DFT results

Ac₄N₂TeSeI₂ [Cm] was studied in GGA-PBEsol, where its electron band mass equals 0.32 m_0.

Within optB86b-vdW, ThSe₂Cl₂ [C2/m] is found to have an electron band mass of 0.45 m_0.

LiAgZnBr4 [I-4] was studied in DFT-LDA, where its electron band mass equals 0.28 m_0.

MgZnSn₂As₄ [I4̄] was studied in MS1, where its electron band mass equals 0.04 m_0.

MgHgSi₂As₃P [P1] was studied in MGGAC, where its electron band mass equals 0.27 m_0.

Be₂Mg₂SeTe₃ [R3m] was studied in r²SCAN, where its electron band mass equals 0.38 m_0.

Within GGA-PBEsol, MgHgTe₂ [I4̄2d] is found to have an electron band mass of 0.08 m_0.

Within GGA-PBEsol, Rb₄HCl₂Br [P2/m] (remark: doubtful) is found to have an electron band mass of 0.90 m_0.

Within DFT-LDA, Ga2BAs2Sb [Imm2] is found to have an electron band mass of 0.17 m_0.

SnInBiSe [P3m1] was studied in TASK, where its electron band mass equals 0.30 m_0.

Within r²SCAN, BaGaAlS4 [P4/nbm] is found to have an electron band mass of 0.40 m_0.

Within r²SCAN, BeCdHg₂Te₄ [I4̄] is found to have an electron band mass of 0.07 m_0.

Zr₂PtS₆ [P3̄m1] was studied in DFT-LDA, where its electron band mass equals 0.57 m_0.

Within SCAN, LaBiSc₂O₆ [Imm2] is found to have an electron band mass of 0.73 m_0.

Sb₂S₂Se [R3m] was studied in HSE06+D3(BJ), where its electron band mass equals 0.32 m_0.

Within vdW-DF, MgAgAlTe₃ [Cm] is found to have an electron band mass of 0.14 m_0.